First-principles data

(101)-oriented alpha-cristobalite SiO2 with 4.9 Q3 Si-OH surface sites per nm², gain peak (mostly the O-H stretch of OH bonded to Hf and Si) in the infrared difference spectrum (after less before, reacting groups only, field normal to the surface, 20 cm-1 line width) of the step O-H* + Hf(NEt2)4 → O-Hf(NEt2)3* + HNEt2, lateral cell size 1.6 nm² by r²SCAN+rVV10 (remark: not checked against measurements; the product may have lower forms) → IR intensity increase ΔI per cell, as one line of the same peak height 15 km/mol